DFT-HSE06 gives rhombohedral BaP<sub>2</sub>Ta (R-3m, No. 166) a bulk elastic modulus of 92 GPa. DFT-r2SCAN predicts that trigonal B<sub>2</sub>GaNP<sub>2</sub> (P3m1, No. 156) (lattice parameters set to GaB<sub>2</sub>NAs<sub>2</sub> values) has a bulk elastic modulus of 105 GPa. DFT-PBEsol gives MnFe7 (Im-3m) a bulk elastic modulus of 240 GPa. DFT-r2SCAN predicts that tetragonal AuSc<sub>2</sub>Tl (P4/mmm, No. 123) has a bulk elastic modulus of 88 GPa. DFT-HSE06 predicts that tetragonal CuNiSi<sub>2</sub>Zr (I-4m2, No. 119) has a bulk elastic modulus of 170 GPa. DFT-r2SCAN predicts that triclinic Li<sub>7</sub>Sn (P-1, No. 2) (lattice parameters set to Li<sub>7</sub>Al values) has a bulk elastic modulus of 22 GPa. DFT-PBEsol gives Ti2WMoC4 (C2/m) a bulk elastic modulus of 323 GPa. DFT-r2SCAN predicts that cubic InLiNbRh (F-43m, No. 216) (lattice parameters set to LiNbRhAl values) has a bulk elastic modulus of 221 GPa.